4H-SiC in P63mc, F on C's site next to a vacancy of Si, 4H polytype, charge -1, Cs symmetry, atom: the defect's F, with 3 Si as neighbours by r2SCAN -> on-site force constant (stiffest axis, with all other atoms held) 6.39 eV/Å², on-site force constant (middle axis, with all other atoms held) 3.85 eV/Å², on-site force constant (softest axis, with all other atoms held) 3.78 eV/Å²
Si-I, O–Se complex (O(i)–Se(Si)), charge +2, Cs symmetry, atom: the defect's O, with 2 Si as neighbours by r2SCAN -> on-site force constant (stiffest axis, with all other atoms held) 59.7 eV/Å², on-site force constant (middle axis, with all other atoms held) 3.77 eV/Å², on-site force constant (softest axis, with all other atoms held) 1.35 eV/Å²
baddeleyite-type HfO2, N–Zr complex (N(i)–Zr(Hf)), charge -1, at a 3-fold site of O, C1 symmetry, atom: the defect's N, with 1 O, 2 Hf and 1 Zr as neighbours by r2SCAN -> on-site force constant (stiffest axis, with all other atoms held) 23.4 eV/Å², on-site force constant (middle axis, with all other atoms held) 20.0 eV/Å², on-site force constant (softest axis, with all other atoms held) 11.3 eV/Å²
β-Si3N4, Si–B complex (SiN–BSi), charge +2, C1 symmetry, atom: the defect's B, with 3 N and 1 Si as neighbours by r2SCAN -> on-site force constant (stiffest axis, with all other atoms held) 43.4 eV/Å², on-site force constant (middle axis, with all other atoms held) 27.7 eV/Å², on-site force constant (softest axis, with all other atoms held) 13.8 eV/Å²